Computed values

monoclinic Mg₁₀Ni₃O₁₆ [C2/m], ion: Cu, by: interstitial, directions: 1 | a learned potential (on structures that it relaxed and DFT didn't) | migration barrier for interstitial Cu along the easiest path, by a learned potential: 2.85 eV